First-principles data

[r2SCAN] CaWO4 (space group P2/c): mean force-constant self-term for Ca = 130 N/m, mean force-constant self-term for W = 791 N/m, mean force-constant self-term for O = 258 N/m
[r²SCAN+U] MnCrO4 (space group Cmcm, No. 63): specific heat cv at 298 K = 0.644 J g⁻¹ K⁻¹
[r²SCAN+rVV10] ordered Hg0.5Zn0.5Te (space group R3m, No. 160), for T = 300 K: a-axis lattice thermal conductivity = 1.7 W/mK, κL along b = 1.7 W/mK, lattice thermal conductivity along the c axis = 1.0 W/mK
[r2SCAN] ordered Hg0.5Cd0.5O (space group C2/m, No. 12): Raman shift of the strongest line = 644 cm^-1, area % of the strongest Raman peak = 77, absolute Raman scattering efficiency of the strongest line = 2700 ×10⁻⁹ per cm per sr, total Raman scattering efficiency S = 3500 ×10⁻⁹ per cm per sr, mean optical dielectric constant = 5.13
[HSE06+SOC] BaSeS2 (space group P-42_1m, No. 113), n-type conduction: S (900 K, doping 1e+18 cm⁻³) = -638 uV/K, S (900 K, doping 1e+19 cm⁻³) = -441 uV/K, S (900 K, doping 1e+20 cm⁻³) = -257 uV/K, S (900 K, doping 1e+21 cm⁻³) = -128 uV/K
[r²SCAN+rVV10] anti-Ruddlesden–Popper Ca4Bi2O (remark: without LO-TO splitting): highest optical phonon frequency at Γ = 328 cm^-1
[r²SCAN+SOC] ScAlCO (space group P63mc): relaxation-time-normalized electrical conductivity of the undoped crystal parallel to the a axis at 900 K = 0.0022 ×10¹⁸ per Ω m s, relaxation-time-normalized electrical conductivity of the undoped crystal parallel to the c axis at 900 K = 0.00028 ×10¹⁸ per Ω m s
[r2SCAN] La2Ti2O7 (space group P21): second-order elastic constant C11 = 312 GPa, second-order elastic constant C12 = 144 GPa, second-order elastic constant C13 = 113 GPa, second-order elastic constant C22 = 236 GPa, second-order elastic constant C23 = 71.7 GPa, second-order elastic constant C33 = 186 GPa
[r²SCAN+U] Sr4NiRe2O12 (space group R-3m): ΔHf = -2.55 eV atom⁻¹
[HSE06+SOC] Nb2Ru3Sn2 (space group R3m, No. 160): undoped Seebeck coefficient at 600 K = -253 uV/K, undoped Seebeck coefficient at 900 K = -155 uV/K
[r2SCAN] CaIn2S4 (space group Cccm): root mean square displacement (RMSD) of S along the crystallographic a axis at 298 K = 0.107 angstrom, r.m.s. amplitude of vibration of sulfur parallel to the b axis at 298 K = 0.123 angstrom, rms vibrational amplitude of sulfur in the c direction at 298 K = 0.110 angstrom
[r²SCAN+U and HSE06] YScCr2O6 (space group R3, No. 146): highest infrared-active longitudinal optical mode frequency = 737 cm^-1